{"compound": "scheelite-type BaWO4", "space_group": "I41/a, #88", "system": "-3% (001) biaxial strain, out-of-plane dimension fixed", "method": "HSE", "calculated lowest direct bandgap [eV]": 6.449}
{"compound": "ordered LiTa0.5Nb0.5O3", "space_group": "Amm2, #38", "system": "-0.5% (001) biaxial strain", "method": "revTPSS", "energy relative to the unstrained structure [meV atom⁻¹]": 0.360, "⟨σ_∥⟩ (tension positive) [GPa]": -0.684}
{"compound": "LaPtSiN", "space_group": "P4/nmm, #129", "method": "PET-OMat-S (machine-learned potential)", "remark": "without LO-TO splitting", "highest Γ-point phonon frequency [cm^-1]": 779}
{"compound": "BaIrGe", "space_group": "P4/nmm, #129", "system": "+3% (001) biaxial strain, out-of-plane dimension fixed", "method": "r²SCAN", "lowest zone-centre optic mode frequency (negative when imaginary) [cm^-1]": 62.96}
{"compound": "NaPt2S3", "space_group": "R-3m, #166", "method": "vdW-DF2", "elastic stiffness coefficient c33 [GPa]": 43.95, "elastic stiffness coefficient c44 [GPa]": 6.69, "ν_H": 0.328, "longitudinal wave speed c_L in a polycrystal [km s⁻¹]": 3.087, "shear sound speed (polycrystalline) [km s⁻¹]": 1.563, "Debye temperature Θ_D from the average sound velocity [K]": 185.6}
{"compound": "NiPt", "space_group": "Pm-3m, #221", "system": "in the NiAl lattice", "method": "HSE", "remark": "without LO-TO splitting", "highest Γ-point phonon frequency [cm^-1]": 280}
{"compound": "HfNb3CN3", "space_group": "P3m1, #156", "system": "in the HfZr3CN3 lattice", "method": "PBEsol+DMFT", "calculated bandgap energy [eV]": 0.00}
{"compound": "akimotoite (MgSiO3)", "space_group": "R-3, #148", "system": "shear strain of +6.75% between the [11-20] and [0001] directions", "method": "r²SCAN", "lowest zone-centre optic mode frequency (negative when imaginary) [cm^-1]": 270.7}
{"compound": "Ta8Ge3C", "space_group": "P422, #89", "method": "MACE-MPA-0 (machine-learned potential)", "formation energy per atom [eV per atom]": -0.18}
{"compound": "B2 CoFe", "system": "-1.2% (110) biaxial strain", "method": "HISS", "remark": "without LO-TO splitting", "highest Γ-point phonon frequency [cm^-1]": 303}
{"compound": "CrB-type VB", "system": "+1.2% (100) biaxial strain", "method": "r²SCAN", "lowest zone-centre optic mode frequency (negative when imaginary) [cm^-1]": 279.1}
{"compound": "B2Al4N5P", "space_group": "P3m1, #156", "method": "revTPSS", "formation energy per atom [eV per atom]": -0.73}